crystal; system; functional; remark; calculated E_gap [eV]
Ruddlesden-Popper Sr2TiO4 with 1 La for Sr and 1 Al for Ti in 4 formula units; lowest arrangement found, stress-free, space group Pmm2; DFT (LDA); not checked against measurements; 1.9